DFT results

We ran r2SCAN on PBEsol geometries on a random distribution of silicon vacancies in orthorhombic TiSi₂ (space group Fddd) (11.9 per 100 lattice sites, or 18% of the Si sites) (remark: the lattice partly rebuilt itself on relaxing; a cell changed shape, which a film might not allow; not fully relaxed) and found that its density of states at the Fermi level is 0.49 states/(eV atom).

When H2 adsorbed on amorphous SiO2 with 4.1 OH per nm², carrying the product of O-H* + Ru(dmpd)2 → O-Ru(dmpd)* + Hdmpd (1.45 nm² cell) is calculated with r2SCAN+rVV10 (remark: one patch of a glass that a learned potential made; the precursor's own reaction is doubtful; the slab has a lower form), the shortest adsorbate–surface H–Ru distance (H of the adsorbate, Ru of the surface) is 1.74 Å, the maximum H-H bond elongation in the molecule upon adsorption is 15 % and the net molecular charge in the adsorbed state (Bader partitioning) is -0.04 e.

When the gas-phase reaction CoCp(C2H4)2 + H2 → CoH(C2H4)2 + CpH is calculated with r2SCAN-D4//PBE0-D3(BJ) (remark: not checked against measurements; the products need a change of spin; oxidative addition wasn't searched), the HTS − ΣH(separated reactants) at 298 K, one step is 192.2 kJ mol⁻¹.

When electron-impact ion-pair formation from gas-phase CF₃CH₂OH producing CF₃⁻ and CH₂OH⁺ (parent molecule: 2,2,2-trifluoroethanol) is calculated with ωB97M-V//ωB97X-D3(BJ) (remark: not checked against measurements), the 0 K thermochemical threshold energy is 9.76 eV.

When anatase TiO₂ co-doped with 2 Sc and 1 W on Ti sites per 8 formula units (lowest arrangement found, stress-free, space group Cm, the ideal anatase cell's axes a ≤ b) is calculated with r2SCAN+rVV10 (remark: not checked against measurements), the lattice parameter a is 3.823 Å, the b-axis lattice constant is 3.830 Å, the lattice parameter c is 9.776 Å, the volume per f.u. is 35.78 Å^3 and the max(abs(α − 90°), abs(β − 90°), abs(γ − 90°)) is 0.2 °.

When platinum on the aluminum site (Pt_Al) in wurtzite AlN (space group P6₃mc) is calculated with r2SCAN with HSE06 band edges (remark: spin-orbit coupling matters here, and is left out; less sure for a partly filled d or f shell; an unsure finite-size correction; the host's gap may be too narrow), the transition level ε(2-/3-) measured from the VBM is 4.35 eV and the transition level ε(2-/3-) measured down from the CBM is 1.24 eV.

When the gas-phase reaction Zr(MeCp)2Me(OMe) + HF → Zr(MeCp)2MeF + MeOH is calculated with ωB97M-V//PBE0-D3(BJ) (remark: not checked against measurements; the reactants first form a complex; the barrier from the reactants' complex may be much higher), the HTS − ΣH(separated reactants) at 298 K, one step is -32.1 kJ mol⁻¹, the ΔG‡ (298 K, 1 bar), one step, relative to separated reactants is 15 kJ mol⁻¹, the ΔG‡ (500 K, 1 bar), one step, relative to separated reactants is 47 kJ mol⁻¹ and the ΔG‡ (700 K, 1 bar), one step, relative to separated reactants is 80 kJ mol⁻¹.

When the tetragonal P42/nmc phase of ZrO₂ with Al (12.5% of cation sites) and Ti (6.25% of cation sites), charge-balanced by vacancies on 3.12% of the O sublattice (stress-free, one quasi-random Zr26Al4Ti2O62 cell) is calculated with r2SCAN (remark: not checked against measurements), the shortest pseudocubic lattice parameter is 5.052 Å, the intermediate pseudocubic lattice constant is 5.069 Å and the longest pseudocubic lattice parameter is 5.245 Å.

We ran optB88-vdW//r2SCAN+rVV10 on (cyclopentadienyl)tris(dimethylamido)hafnium adsorbed on a full inhibitor layer of 3-hexyne (bound by hexyne + H* → C6H11*; 2.5 per nm²) on amorphous HfO₂ with 6.7 OH per 100 Å² of surface (1.19 nm² cell) (remark: not checked against measurements; one patch of a glass that a learned potential made) and found that its non-dissociative adsorption energy (negative if bound) is -1.02 eV.

We ran r2SCAN+rVV10 on the band of the up-and-down vibration of H bonded to three Mo (mixed with the in-plane vibration of H bonded to three Mo; one mode per cell) at the reacting site after the step NH3 → NH2* + H* (NH3 dissociates at a bond to H) on bare (110)-oriented Mo (1.1 nm² cell) (remark: the product may have lower forms) and found that its weight of the assigned motion in the band is 66 %.

When the band of the symmetric C-H stretch of CH3 bonded to Si (9 modes per cell) on CH₃-modified Si(111) with one Si–CH₃ bond at every surface Si atom (1.2 nm² cell) is calculated with r2SCAN+rVV10, the intensity-weighted mean harmonic frequency is 3024 1/cm, the Morse-estimated fundamental ν01 is 2897 1/cm and the harmonic frequency ω of the deuterated analog (D for H) is 2169 1/cm.

We ran r2SCAN ΔSCF on r2SCAN+rVV10 geometries on a C atom (in C6H19N2Si, which has no bond to the surface; bonded to 3 H and N; C-N 1.49 Å; one of 3 alike) of reacted SiMe2(NMe2)2 (turned into C6H19N2Si (with H from the slab, with no bond to the surface)) on Ru(0001) with 1 ML of H in fcc sites (coverage 0.99 per nm²) (remark: not checked against measurements; other products may be lower) and found that its initial-state part of the C 1s shift (relative to C bonded to 3 H and N in gaseous SiMe2(NMe2)2, after adding the adsorbate-free surface's work function) is 2.93 eV.